## HfMoS3Te (P3m1), -0.8% biaxial strain in the (0001) plane
LDA results
electronic DOS in a window of about ±0.2 eV centered on the Fermi energy: 0.314 states/eV per atom
strain energy: 1.924 meV/atom
⟨σ_∥⟩ (tension positive): -1.805 GPa